Computed values

| Compound | Case | Theory | Remark | Result |
|---|---|---|---|---|
| amorphous HfO2 with 6.7 OH/nm² | reaction O-H* + Hf(NMe2)4 → O-Hf(NMe2)3* + HNMe2 (Hf(NMe2)4 = tetrakis(dimethylamido)hafnium) at a full inhibitor layer of 1-octanethiol (bound by OctSH + OH* → C8H17S* + H2O; 4.2 per nm²), 1.19 nm² cell | ωB97M-V//r2SCAN+rVV10 | not checked against measurements; from a constrained structure, not a true saddle; one patch of a glass that a learned potential made | transition-state energy (relative to the separated reactants) 4.19 eV; activation barrier (from the adsorbed state) 4.95 eV; shift of the transition-state energy by the inhibitor (inhibited less uninhibited surface, each at its best site) 6.32 eV |
| W(110), with half a layer of O in threefold hollows (2×1) | MoO2Cl2 adsorbed on a full inhibitor layer of aniline (bound by aniline → C6H6N* + ½ H2; 3.5 per nm²), less one molecule per cell,, 1.70 nm² cell, gas at 10 Pa | transition-state theory on optB88-vdW//r2SCAN+rVV10 | not checked against measurements; with estimated vibrations | log10 of the equilibrium fractional coverage by the intact molecule, ignoring reactions (400 °C) 0.0 |
| clean ruthenium (0001) surface | reaction [C8H17S]* + HfCp(NMe2)3 → NMe2* + [C8H17S]Hf(C5H5)(NMe2)2 (HfCp(NMe2)3 = (cyclopentadienyl)tris(dimethylamido)hafnium) at a full inhibitor layer of 1-octanethiol (bound by OctSH → C8H17S* + ½ H2; 5.7 per nm²), less one molecule per cell,, 1.57 nm² cell, gas at 10 Pa | transition-state theory on r2SCAN+rVV10 | not checked against measurements; from a constrained structure, not a true saddle; the final products' energy is unknown; the reference layer relaxed to a lower form; with estimated vibrations | log10 of the net rate per site in s⁻¹, ignoring competing reactions (150 °C) -65.3; log10 of the net rate per site in s⁻¹, ignoring competing reactions (250 °C) -54.1; log10 of the net rate per site in s⁻¹, ignoring competing reactions (350 °C) -46.5 |
| clean TiN(100) | reaction CoCp2 → C10H9Co* + H* (by C-H scission, with the H going to the surface's N; CoCp2 = bis(cyclopentadienyl)cobalt), 1.16 nm² cell | r2SCAN+rVV10 | - | Bader charge of the reacting Ti atom at the transition state 1.89 e; Bader charge of the reacting N atom at the transition state -1.74 e; Bader charge of the reacting C atom at the transition state -0.43 e; Bader charge of the reacting H atom at the transition state 0.35 e |
| α-cristobalite SiO2(101) with 4.9 Si-H per nm² | reaction Si-H* + RuO4 → Si-(RuO4·H)*, 1.63 nm² cell, gas at 10 Pa | transition-state theory on r2SCAN+rVV10 | this method missed its lab check on sticking probabilities; a lower, reacted state exists | Arrhenius activation energy of the reaction from the adsorbed state (250 °C) 0.40 eV; log10 of the prefactor of the reaction from the adsorbed state in s⁻¹ (250 °C) 11.9; log10 of the rate constant of the reaction from the adsorbed state in s⁻¹ (250 °C) 8.1; log10 of the reverse rate constant in s⁻¹ (250 °C) -18.1; log10 of the reaction probability per collision (250 °C) -4.8 |